Computed values

Crystal, Symmetry, Theory, Result
Fe3Co4Ir, P4/mmm, r2SCAN, μ0M 2.15 T; P(EF) -61 %
Cr3Mn5, Cmmm, r2SCAN, μ0M 0.14 T; P(EF) 22 %
Sc4AuC2As, P-6m2, r2SCAN, μ0M 0.025 T; P(EF) 51 %
Ba2FeInO6, P4/mmm, r²SCAN+U, μ0M 0.32 T; P(EF) -40 %
Mn4Pt15Al, P4/mmm, r2SCAN, μ0M 0.71 T; P(EF) 20 %
Ti2RhAl, F-43m, r2SCAN, μ0M 0.40 T; P(EF) 76 %
Ba3Mg2PuO9, P-3m1, r2SCAN, μ0M 0.055 T; P(EF) -100 %
SrAlPuO6, P-31c, r2SCAN, μ0M 0.092 T
Yb2CrH6, Fm-3m, r2SCAN, μ0M 0.27 T; P(EF) -100 %
K2CuCl2F2, Cmce, r²SCAN+U, μ0M 0.083 T
Hf3Mn2Cu, P4/mmm, r2SCAN, μ0M 0.50 T; P(EF) -36 %
Sr8Cu4Mn6O15S4, C2/m, r2SCAN, μ0M 0.16 T; P(EF) 49 %
TlFeCrF6, Cc, r²SCAN+U, μ0M 0.54 T
Fr2PuF6, P-3m1, r²SCAN+U, μ0M 0.24 T
Sc6PtGe2Se3, C2/m, r2SCAN, μ0M 0.022 T; P(EF) -19 %
Y3ZnIn3, C2/m, r2SCAN, μ0M 0.043 T; P(EF) 29 %
Tl2U3SbO12, C2/m, r²SCAN+U, μ0M 0.035 T
CaPuTe2, P-3m1, r²SCAN+rVV10, μ0M 0.54 T; P(EF) 67 %
Ni11Ge2Se4, P4mm, r²SCAN+rVV10, μ0M 0.002 T; P(EF) -12 %
K5NaCe2(SO4)6, C2/m, r²SCAN+U, μ0M 0.043 T
Rh4IrCu, C2/m, r2SCAN, μ0M 0.22 T; P(EF) -7 %
MgPd14Ag, Amm2, r2SCAN, μ0M 0.19 T; P(EF) -57 %
CsAgPuBr5, C2/c, r²SCAN+rVV10, μ0M 0.20 T
LiPuO2, P2_1/c, r2SCAN, μ0M 1.02 T
MgPaPuO6, P-31c, r2SCAN, μ0M 0.29 T
Sc5Fe2Cu, I4/mcm, r2SCAN, μ0M 0.11 T; P(EF) 0.0 %
Gd3Pt4, R-3, r2SCAN, μ0M 1.70 T; P(EF) 29 %
NaBaFeH6, F-43m, r2SCAN, μ0M 0.10 T
Ba3InGa3, C2/m, r2SCAN, μ0M 0.020 T; P(EF) -3 %
Ni5Rh4, I4/mmm, r2SCAN, μ0M 0.87 T; P(EF) -38 %
Y5Zn2Bi, I4/mcm, r2SCAN, μ0M 0.015 T; P(EF) 35 %
V6SnSi, Pm-3, r2SCAN, μ0M 0.15 T; P(EF) -46 %